r2SCAN+U gives CeNi(BO3)2 in R-3 a mean net atomic charge of Ce from Bader analysis of 2.52 e, a mean net atomic charge of Ni from Bader analysis of 1.42 e, a mean net atomic charge of B from Bader analysis of 2.41 e and a mean net atomic charge of O from Bader analysis of -1.46 e. DFT (r2SCAN) predicts that BaAuSn2Ge in I4mm has a mean net atomic charge of Ba from Bader analysis of 1.30 e, a mean net atomic charge of Au from Bader analysis of -1.02 e, a mean net atomic charge of Sn from Bader analysis of 0.08 e and a mean net atomic charge of Ge from Bader analysis of -0.44 e.